monoclinic Ni2InSeS2 (space group Cc) / DFT-r2SCAN / mean Ni Bader volume: 13.6 Å3 / mean In Bader volume: 19.3 Å3 / mean Se Bader volume: 26.9 Å3 / mean S Bader volume: 24.1 Å3
tetragonal CaIr4Zn8 (space group I4/mmm) / DFT-r2SCAN / mean Ca Bader volume: 12.8 Å3 / mean Ir Bader volume: 20.8 Å3 / mean Zn Bader volume: 13.5 Å3
ScCo4Sn4Ge2 (space group I-42m) / DFT-r2SCAN / mean Sc Bader volume: 11.8 Å3 / mean Co Bader volume: 13.6 Å3 / mean Sn Bader volume: 21.2 Å3 / mean Ge Bader volume: 17.6 Å3
monoclinic InGaTe3 (space group P21/c) / r²SCAN+rVV10 / mean In Bader volume: 22.6 Å3 / mean Ga Bader volume: 18.0 Å3 / mean Te Bader volume: 42.5 Å3
rhombohedral RaAl2As2O7 (space group R32) / DFT-r2SCAN / mean Ra Bader volume: 29.9 Å3 / mean Al Bader volume: 3.5 Å3 / mean As Bader volume: 20.4 Å3 / mean O Bader volume: 17.7 Å3
tetragonal Ta2NbW5 (space group I4/mmm) / DFT-r2SCAN / mean Ta Bader volume: 14.6 Å3 / mean Nb Bader volume: 13.6 Å3 / mean W Bader volume: 17.9 Å3
monoclinic NaRe2O2F6 (space group C2/m) / DFT-r2SCAN / mean Na Bader volume: 8.4 Å3 / mean Re Bader volume: 10.3 Å3 / mean O Bader volume: 13.1 Å3 / mean F Bader volume: 15.5 Å3
tetragonal LaZnIn3 (space group I-4m2) / DFT-r2SCAN / mean La Bader volume: 26.6 Å3 / mean Zn Bader volume: 20.7 Å3 / mean In Bader volume: 26.6 Å3